Simulation summary

Crystal & Space group & System & Method & Remark & Result \\
\hline
alpha-Al2O3 & R-3c & Mg on Al's site next to interstitial H, net spin 0 μB at charge 0 and 1 μB at charge -1, in a metastable form at charge 0 & HISS & one charge is never the lowest (negative U); from an extrapolated curve; such values missed their lab check & Franck–Condon energy EFC in final charge state -1, from the ground-state geometry of initial charge state 0 4.72 eV \\
C & Fd-3m & Na on C's site, net spin 3 μB at charge 0 and 2 μB at charge -1 & HSE06 hybrid DFT & the spin is unsure; such values missed their lab check & Franck–Condon energy EFC in final charge state 0, from the ground-state geometry of initial charge state -1 0.09 eV; Huang–Rhys factor in charge state 0, starting from the geometry of charge state -1 3.1; ħω_eff, charge state q = 0, along the 0/-1 configuration coordinate 30 meV; Franck–Condon energy EFC in final charge state -1, from the ground-state geometry of initial charge state 0 0.12 eV; Huang–Rhys factor in charge state -1, starting from the geometry of charge state 0 3.3; ħω_eff, charge state q = -1, along the 0/-1 configuration coordinate 37 meV \\
rutile TiO₂ & - & F_O defect, total magnetic moment 0 μB for q = +1 and 1 μB for q = 0 & HISS & depends on the cell's size; such values missed their lab check & Franck–Condon energy EFC in final charge state +1, from the ground-state geometry of initial charge state 0 1.24 eV; Huang–Rhys factor in charge state +1, starting from the geometry of charge state 0 22; ħω_eff, charge state q = +1, along the +1/0 configuration coordinate 51 meV; ħω_eff, charge state q = 0, along the +1/0 configuration coordinate 48 meV \\
α-quartz SiO₂ & - & B_Si-P_Si complex, spin magnetic moments of 0 and 1 μB in charge states 0 and -1, respectively, metastable in charge state 0 & HISS & one charge is never the lowest (negative U); such values missed their lab check & Franck–Condon energy EFC in final charge state 0, from the ground-state geometry of initial charge state -1 3.95 eV; Huang–Rhys factor in charge state 0, starting from the geometry of charge state -1 90; ħω_eff, charge state q = 0, along the 0/-1 configuration coordinate 42 meV; ħω_eff, charge state q = -1, along the 0/-1 configuration coordinate 45 meV; emission FWHM at 0 K for hole capture in charge state -1 0.88 eV \\
monoclinic HfO2 & P21/c & Ca on Hf's site next to interstitial F, net spin 0 μB at charge -1 and 1 μB at charge -2 & DD-r2SCAN & the same atoms are lower as another defect; a lower electronic state was found; it has rearranged away from the named sites; one charge is never the lowest (negative U); from an extrapolated curve; such values missed their lab check & Franck–Condon energy EFC in final charge state -2, from the ground-state geometry of initial charge state -1 4.39 eV; Huang–Rhys factor in charge state -2, starting from the geometry of charge state -1 120 \\
wurtzite GaN & P63mc & Al on Ga's site next to a vacancy of N, net spin 0 μB at charge +3 and 1 μB at charge +2 & r2SCAN meta-GGA & one charge is never the lowest (negative U); the pair isn't bound at some charges; such values missed their lab check & Franck–Condon energy EFC in final charge state +3, from the ground-state geometry of initial charge state +2 0.81 eV; Huang–Rhys factor in charge state +3, starting from the geometry of charge state +2 35; ħω_eff, charge state q = +3, along the +3/+2 configuration coordinate 20 meV; Franck–Condon energy EFC in final charge state +2, from the ground-state geometry of initial charge state +3 0.96 eV; Huang–Rhys factor in charge state +2, starting from the geometry of charge state +3 38; ħω_eff, charge state q = +2, along the +3/+2 configuration coordinate 22 meV \\
HfZrO₄ & Pc, no. 7 & N_O defect, O position, neighbour shell 2 Hf + 1 Zr averaging 2.11 Å, spin moment 0 μB at q = +1, 1 μB at q = 0 & HSE06 hybrid DFT & a lower electronic state was found; one charge is never the lowest (negative U); from an extrapolated curve; such values missed their lab check & Franck–Condon energy EFC in final charge state 0, from the ground-state geometry of initial charge state +1 4.23 eV \\
zinc-blende InP & - & W_In defect, total magnetic moment 2 μB for q = +1 and 1 μB for q = 0 & HISS & such values missed their lab check & Franck–Condon energy EFC in final charge state +1, from the ground-state geometry of initial charge state 0 0.10 eV; Huang–Rhys factor in charge state +1, starting from the geometry of charge state 0 4.8; ħω_eff, charge state q = +1, along the +1/0 configuration coordinate 18 meV; Franck–Condon energy EFC in final charge state 0, from the ground-state geometry of initial charge state +1 0.10 eV; Huang–Rhys factor in charge state 0, starting from the geometry of charge state +1 4.8; ħω_eff, charge state q = 0, along the +1/0 configuration coordinate 18 meV \\
α-quartz GeO2 & P3121 & Mg on Ge's site, net spin 1 μB at charge -1 and 0 μB at charge -2 & r2SCAN meta-GGA & such values missed their lab check & Franck–Condon energy EFC in final charge state -1, from the ground-state geometry of initial charge state -2 0.63 eV; Huang–Rhys factor in charge state -1, starting from the geometry of charge state -2 20; ħω_eff, charge state q = -1, along the -1/-2 configuration coordinate 20 meV; Franck–Condon energy EFC in final charge state -2, from the ground-state geometry of initial charge state -1 0.95 eV; Huang–Rhys factor in charge state -2, starting from the geometry of charge state -1 31; ħω_eff, charge state q = -2, along the -1/-2 configuration coordinate 24 meV \\
3C-SiC & - & Nᵢ defect, total magnetic moment 0 μB for q = +1 and 1 μB for q = 0 & r2SCAN meta-GGA & the spin is unsure; a lower electronic state was found; such values missed their lab check & Franck–Condon energy EFC in final charge state +1, from the ground-state geometry of initial charge state 0 0.37 eV; Huang–Rhys factor in charge state +1, starting from the geometry of charge state 0 5.2; ħω_eff, charge state q = +1, along the +1/0 configuration coordinate 63 meV; Franck–Condon energy EFC in final charge state 0, from the ground-state geometry of initial charge state +1 0.43 eV; Huang–Rhys factor in charge state 0, starting from the geometry of charge state +1 5.8; ħω_eff, charge state q = 0, along the +1/0 configuration coordinate 69 meV \\
rhombohedral LaAlO₃ & - & Sn_Al defect, total magnetic moment 1 μB for q = 0 and 0 μB for q = -1 & HISS & one charge is never the lowest (negative U); such values missed their lab check & Franck–Condon energy EFC in final charge state 0, from the ground-state geometry of initial charge state -1 1.59 eV; Huang–Rhys factor in charge state 0, starting from the geometry of charge state -1 44; ħω_eff, charge state q = 0, along the 0/-1 configuration coordinate 31 meV; ħω_eff, charge state q = -1, along the 0/-1 configuration coordinate 35 meV; emission FWHM at 0 K for hole capture in charge state -1 0.61 eV \\
monoclinic ZrO₂ & P2₁/c, no. 14 & Cl_O defect, O site in a shell of 3 Zr, mean radius 2.09 Å, charge states +1 and 0 with net moments of 0 μB and 1 μB respectively & DD-r2SCAN & such values missed their lab check & Franck–Condon energy EFC in final charge state +1, from the ground-state geometry of initial charge state 0 0.95 eV; Huang–Rhys factor in charge state +1, starting from the geometry of charge state 0 19; ħω_eff, charge state q = +1, along the +1/0 configuration coordinate 42 meV; ħω_eff, charge state q = 0, along the +1/0 configuration coordinate 38 meV \\